First-principles data

At the DFT-PBE level, Ge2SiC [P3m1] (+3% biaxial strain in the (0001) plane, other dimensions held) (remark: doubtful) shows a N(E) within ~0.2 eV of EF of 0.109 states/eV per atom. At the PW91 level, L12 trinickel silicide (remark: doubtful) shows a N(E) within ~0.2 eV of EF of 0.476 states/eV per atom. At the DFT-PBEsol level, MnFeAs [P-62m] shows a N(E) within ~0.2 eV of EF of 0.571 states/eV per atom, a spin polarisation in the vicinity of the Fermi level of -64.66 % and a largest local magnetic moment (spin contribution) of 2.951 μB. When MnFeAs (tetragonal, P4/nmm) is measured, the ordered moment is 3.6 μB (for Mn, 290 K). At the DFT-PBE level, antiperovskite Fe3GaN [Pm-3m] (remark: doubtful) shows a N(E) within ~0.2 eV of EF of 0.682 states/eV per atom. According to DFT-PBEsol, RuPtO4 [Cmmm] (+0.5% uniaxial strain along [010]) has a N(E) within ~0.2 eV of EF of 0.616 states/eV per atom, an energy difference ΔE with respect to the unstrained lattice of 0.255 meV per atom and a σ_uniaxial (tensile > 0) of 1.956 GPa. At the TPSS level, MnCoPtNi [Pmm2] (-0.5% biaxial strain in the (100) plane) shows a N(E) within ~0.2 eV of EF of 0.885 states/eV per atom, a mean Fermi velocity ⟨vF⟩ of 2.773 10⁵ m/s, a spin polarisation in the vicinity of the Fermi level of -24.82 % and a largest local magnetic moment (spin contribution) of 3.289 μB. At the DFT-r2SCAN level, HfZr3N4 [Pm-3m] (on the lattice of HfTi3N4) shows a N(E) within ~0.2 eV of EF of 0.265 states/eV per atom, a Hill shear modulus of 234.2 GPa, an E_VRH of 610.0 GPa, an elastic tensor component C11 of 1155 GPa, an elastic tensor component C12 of 194.6 GPa and an elastic tensor component C44 of 138.3 GPa. At the DFT-PBEsol level, Hg5S3Se2 [R-3m] (on the lattice of Pb5S3Se2) (remark: doubtful) shows a N(E) within ~0.2 eV of EF of 0.443 states/eV per atom. According to DFT-PBE, Zr2SSe3 [P3m1] (on the lattice of Mo2SSe3) has a N(E) within ~0.2 eV of EF of 0.646 states/eV per atom. At the DFT-PBEsol level, Ta2WRu [P4/mmm] (+3% uniaxial strain along [110]) shows a N(E) within ~0.2 eV of EF of 0.450 states/eV per atom, an energy difference ΔE with respect to the unstrained lattice of 11.93 meV per atom and a σ_uniaxial (tensile > 0) of 8.013 GPa. At the DFT (LDA) level, TiNbCo4Al2 [Pmm2] shows a N(E) within ~0.2 eV of EF of 0.930 states/eV per atom. At the revTPSS level, LaIr3Si2 [P6/mmm] shows a N(E) within ~0.2 eV of EF of 0.309 states/eV per atom.